{"compound": "reaction Co(acac)2* → Co(acac)* + acac* on Si-terminated CoSi2(111) precovered with 4.7 I per nm²", "system": "1.49 nm² cell, acac: acetylacetonate", "method": "rev-vdW-DF2", "remark": "getting through the layer probably has a higher barrier", "cobalt-oxygen distance in the activated complex (bond being broken) [angstrom]": 2.68, "ν_imag of the transition state (magnitude, slab frozen) [cm^-1]": 33, "q_ads(TS), net Bader charge [e]": -1.07, "ZPE difference between transition state and initial state [eV]": -0.07}